Simulation summary

r²SCAN predicts that KSiF5 (R3m) has a net moment of 0.00 μB/atom.

HSEsol gives Sr5O2(AsO3)(AsO4) (P1) a net moment of 0.00 μB/atom.

r²SCAN predicts that Cs3MoO5 (I4/mmm) has a net moment of 0.00 μB/atom.

r2SCAN+rVV10 predicts that BaGe3 (I4/mmm) has a net moment of 0.00 μB/atom.

r²SCAN gives HfTiSi4 (Amm2) a net moment of 0.00 μB/atom.

r²SCAN gives ThAl4C4 (P4/n) a net moment of 0.00 μB/atom.

r²SCAN predicts that Zr3Ti2Si3 (Fmm2) has a net moment of 0.34 μB/atom.

vdW-DF-cx predicts that BaPb3O4 (P-62c) has a net moment of 0.00 μB/atom.

r²SCAN predicts that SmNi4Sb2 (I4/mcm) (remark: 4f moments left out) has a net moment of 0.00 μB/atom.

r²SCAN predicts that Cu4Si (P213) has a net moment of 0.00 μB/atom.

r²SCAN gives Co2ZrGe (Pnma) a net moment of 0.00 μB/atom.

r²SCAN predicts that Cs4Zn5W6O25 (R3) has a net moment of 0.00 μB/atom.